Calculated properties

hybrid DFT (HSE06) run on SrAgCrSe3 [P21/m], neutral Cr vacancy, 24-atom cell, from the pure elements (remark: doubtful: it includes the strain energy of another functional's geometry) finished: E_form = 3.89 eV
DFT (r2SCAN) run on tetragonal CaLa2CoBi [P4/mmm], neutral calcium on the lanthanum site (Ca_La), 30-atom cell, from the pure elements finished: E_form = 0.52 eV
PBEsol+D3 run on monoclinic RbNaAgSb [P21/m], neutral rubidium interstitial (Rb_i), 32-atom cell, from the pure elements (remark: doubtful: it includes the strain energy of another functional's geometry) finished: E_form = 0.60 eV
MACE-MPA-0 (machine-learned potential) run on vacancy-ordered double perovskite rubidium hexachlorozirconate, neutral zirconium vacancy (V_Zr), 36-atom cell, from the pure elements finished: E_form = 13.51 eV
MS-PBEl run on monoclinic W4Mo2C3 [Cm], neutral molybdenum on the tungsten site (Mo_W) (site 3 of 3), 27-atom cell, from the pure elements (remark: doubtful: it includes the strain energy of another functional's geometry) finished: E_form = -0.19 eV
DFT-PBEsol run on hexagonal Sr2AgCuAs2 [P-6m2], neutral arsenic vacancy (V_As) (next to 3 Cu), 24-atom cell, from the pure elements finished: E_form = 3.58 eV
r2SCAN+D3(BJ) run on monoclinic InTeI [C2/m], neutral indium on the tellurium site (In_Te), 36-atom cell, from the pure elements finished: E_form = 2.24 eV
DFT-PBEsol run on orthorhombic W7Mo5 [Cmmm], neutral tungsten vacancy (V_W) (site 3 of 3), 24-atom cell, W-rich finished: E_form = 3.38 eV
DFT-PBEsol run on Ti3Ru8Al5 [I4mm], neutral Al vacancy (site 5 of 5), 32-atom cell, from the pure elements finished: E_form = 4.51 eV
PET-OMat-S (machine-learned potential) run on FeZrAs2 [P4/nmm], neutral Zr-on-Fe antisite, 32-atom cell, from the pure elements finished: E_form = 1.16 eV
rev-vdW-DF2 run on Pb2CdSnTe4 [R3m], neutral Pb-on-Te antisite (next to 3 Pb and 3 Sn), 32-atom cell, from the pure elements finished: E_form = 1.79 eV
DFT-PBEsol run on Ba6RhSb2 [P31m], neutral Sb vacancy, 27-atom cell, from the pure elements finished: E_form = 3.21 eV
hybrid DFT (HSE06) run on trigonal CsVS2O8 [P-3], neutral sulfur interstitial (S_i), 36-atom cell, from the pure elements (remark: doubtful: it includes the strain energy of another functional's geometry) finished: E_form = 2.87 eV
hybrid DFT (HSE06) run on monoclinic CoRuP2 [P21/m], neutral phosphorus on the cobalt site (P_Co), 32-atom cell, from the pure elements (remark: doubtful: it includes the strain energy of another functional's geometry) finished: E_form = 2.57 eV
PET-OMAD-S (machine-learned potential) run on rhombohedral Y8SbAs3Te4 [R-3m], neutral yttrium vacancy (V_Y) (next to 3 As and 3 Te), 32-atom cell, from the pure elements finished: E_form = 2.65 eV
hybrid DFT (HSE06) run on cubic TaW2Mo [Fm-3m], neutral molybdenum vacancy (V_Mo), 32-atom cell, from the pure elements (remark: doubtful: it includes the strain energy of another functional's geometry) finished: E_form = 5.92 eV